First-principles data

1. orthorhombic Al₆Mn (space group Cmcm), (001) face, a half-occupied layer of Al termination above MnAl₂: DFT-r2SCAN vacuum work function 4.30 eV
2. hexagonal Ta₅S₈ (space group P6₃/mmc), (0001) face, Ta termination above 4 S: DFT-r2SCAN vacuum work function 4.04 eV
3. Co8Pt3 (space group C2/m), (113) surface, ending in Co8Pt3 over Co8Pt3: DFT-r2SCAN vacuum work function 5.07 eV
4. orthorhombic TiLaAsO₂ (space group Cmcm), (001) face, a half-occupied layer of O termination above Ti: DFT-r2SCAN vacuum work function 3.99 eV
5. hexagonal Zn₅Sr (space group P6/mmm), (101̄1) face, SrZn₂ termination above Zn: DFT-r2SCAN vacuum work function 2.99 eV
6. Y4RhPt3 (space group Pmm2), (001) surface, ending in Y over Pt and Rh: DFT-r2SCAN vacuum work function 2.98 eV
7. tetragonal GaCo₄Mn₃ (space group I4/mmm), (110) face, 4 Co termination above Mn₃Ga: DFT-r2SCAN vacuum work function 4.00 eV
8. hexagonal Zn₅Y (space group P6/mmm), (101̄0) face, YZn termination above Zn: DFT-r2SCAN vacuum work function 3.60 eV
9. orthorhombic MnAsS (space group Pmn2₁), (001) face, As termination above Mn: DFT-r2SCAN vacuum work function 4.56 eV
10. monoclinic SnCdCu₂TeSe₃ (space group Cm), (201̄) face, Cu₂TeSe termination above CdSe₂: r²SCAN+rVV10 vacuum work function 5.49 eV
11. monoclinic Pd₂La₅O₁₂ (space group C2/m), (001) face, La termination above 2 O: DFT-r2SCAN vacuum work function 2.88 eV
12. SmCu2Ge2 (space group I4/mmm), (001) surface, ending in half a plane of Sm over Ge: DFT-r2SCAN vacuum work function 2.93 eV
13. polydymite (trinickel tetrasulfide), (100) face, Ni termination above Ni₂S₄: DFT-r2SCAN vacuum work function 5.68 eV
14. monoclinic Pt₃Si (space group C2/m), (111̄) face, Pt termination above PtSi: DFT-r2SCAN vacuum work function 5.31 eV
15. ThSi (space group Pnma), (101) surface, ending in Th over Th and Si: DFT-r2SCAN vacuum work function 2.68 eV
16. tetragonal Ga₃Nd₅ (space group I4/mcm), (101) face, a half-occupied layer of Nd termination above Nd and Ga: DFT-r2SCAN vacuum work function 2.83 eV
17. Ni7Si8 (space group P2/m), (100) surface, ending in half a plane of Ni over Ni and Si: DFT-r2SCAN vacuum work function 4.69 eV
18. Pr9Ga4 (space group I4/m), (100) surface, ending in half a plane of Pr over Pr and PrGa: DFT-r2SCAN vacuum work function 3.10 eV
19. Ca5Ga2N4 (space group Cmce), (100) surface, ending in Ca5Ga2N4 over Ca5Ga2N4: DFT-r2SCAN vacuum work function 2.55 eV
20. hexagonal FeZr₆Sb₂ (space group P6̄2m), (0001) face, Zr₃Sb₂ termination above Zr₃Fe: DFT-r2SCAN vacuum work function 3.97 eV
21. C15 Ni₂Y, (100) face, a half-occupied layer of Y termination above 2 Ni: DFT-r2SCAN vacuum work function 3.22 eV
22. trigonal CrTi₃C₂As₂ (space group P3m1), (101̄2) face, Cr termination above TiAs: DFT-r2SCAN vacuum work function 4.12 eV
23. hexagonal FeNbB (space group P6̄2m), (101̄0) face, B termination above Nb: DFT-r2SCAN vacuum work function 4.02 eV
24. hexagonal InCu₄Mn (space group P6₃mc), (101̄0) face, MnCuIn termination above 2 Cu: DFT-r2SCAN vacuum work function 4.42 eV
25. Heusler InHfAu₂, (111) face, Au termination above Hf: DFT-r2SCAN vacuum work function 5.03 eV
26. Sn4Se3S2 (space group C2/m), (20-1) surface, ending in Se over Sn: r²SCAN+rVV10 vacuum work function 4.61 eV
27. orthorhombic RuLa₅Te₂ (space group Pbam), (110) face, La termination above La and Te: r²SCAN+rVV10 vacuum work function 2.72 eV
28. hexagonal VPdS₂ (space group P6̄m2), (101̄1) face, Pd termination above S: DFT-r2SCAN vacuum work function 5.36 eV
29. CdO (space group F-43m), (111) surface, ending in O over Cd: DFT-r2SCAN vacuum work function 6.71 eV
30. orthorhombic SnZnAg₂Te₂S₂ (space group Fmm2), (010) face, ZnSnS₂ termination above Te: r²SCAN+rVV10 vacuum work function 5.49 eV
31. LiBa2OsO6 (space group Fm-3m), (110) surface, ending in 2 O over LiBa2OsO2: DFT-r2SCAN vacuum work function 4.33 eV
32. L21 TiRu₂Si, (100) face, a half-occupied layer of Ru termination above TiSi: DFT-r2SCAN vacuum work function 3.47 eV